transition-state theory on r2SCAN+rVV10 gives the reaction N-H* + MgCp2 → N-Mg(C5H5)* + CpH (first ligand exchange) on Si(100)-(2×1) fully terminated by H–Si–Si–NH2 dimers, all oriented the same way along the row (1.18 nm² cell) (remark: this method missed its lab check on barriers) a log10 k for the surface reaction of the adsorbed reactant (k in s⁻¹, 100 °C) of 3.5, a log10 k for the surface reaction of the adsorbed reactant (k in s⁻¹, 200 °C) of 5.5, a log10 k for the surface reaction of the adsorbed reactant (k in s⁻¹, 300 °C) of 6.8 and a log10 k for the surface reaction of the adsorbed reactant (k in s⁻¹, 400 °C) of 7.8.
r²SCAN gives interstitial H in diamond-cubic Ge (space group Fd-3m) (at the measured lattice, charge -1, atom: Ge with 1 H at 1.66 Å and 4 Ge at 2.43 to 2.74 Å, 1.7 Å from the defect) a ground-state q_Bader(Ge) of 0.27 e and a Ge Bader charge variation ΔQ with respect to the perfect lattice of 0.27 e.